crystal & case & functional & remark & result \\
\hline
the reaction O2* → 2 O* on Ru(10-15) precovered with 8.9 O per nm² & 1.35 nm² cell & optB88-vdW//rev-vdW-DF2 & not checked against measurements; the layer rearranges into a higher form than its reference, and a lower one may exist; the search may have missed a lower arrangement of the layer & reaction energy with each species adsorbed separately -2.17 eV \\
non-crystalline As$_2$Se$_3$ & reaction As-As + HF → As-F + H-As of one molecule with one As-As bond, averaged over 3 representative bonds & r2SCAN on r2SCAN+rVV10 geometries & the same calculation in r2SCAN+rVV10 missed its lab check on reaction energies; a learned potential made the glass & energy of the product minus that of the free molecule plus the empty glass 0.72 eV \\
the reaction Hf(N(CH3)2)(Cp)* → Hf(N(CH3)2)* + (Cp)* on Si-terminated HfSi(210) (axes b < c < a) & - & optB88-vdW//rev-vdW-DF2 & this method puts whole depositions too far uphill & reaction energy with each species adsorbed separately 1.46 eV \\
GaN(0001) with 3 F per 4 outermost Ga atoms & etch step *GaF + *N + HF(g) + H2O(g) → *GaF-F + *N-H + H2O(g), where F is shared with Ga (HF splitting its H-F bond over GaF and N, with H2O as the proton's relay), four-coordinate nitrogen site, initial bond distances to gallium 1.95, 1.97, 1.98 and 1.99 Å, 1.05 nm² cell & r2SCAN+rVV10 & not checked against measurements; other bonds change too; the polar slab has an unscreened field; the product isn't quite the equation's & reaction energy before product desorption, relative to the separated reactants -2.35 eV \\